When a surface Mo atom (bonded to O and 10 Mo, and to C of the adsorbate; 0.9 Å below the adsorbate-free surface's top heavy atom) beside intact adsorbed 1,3-dimethylimidazol-2-ylidene on (110) surface of molybdenum with a 2×1 superstructure of oxygen in threefold hollows at half-monolayer coverage (coverage 0.89 × 10¹⁴ cm⁻²) is calculated with r2SCAN ΔSCF on r2SCAN+rVV10 geometries (remark: its lab check passed, but had no case like this), the binding energy of the Mo 3d5/2 photoemission line (zero at the Fermi level, calibrated using one measured line) is 228.11 eV, the XPS chemical shift of Mo 3d5/2 from the substrate component is 0.21 eV, the Mo 3d5/2 initial-state shift vs. the substrate line is 0.38 eV and the final-state component of the Mo 3d5/2 CLS (referenced to the substrate line) is -0.17 eV.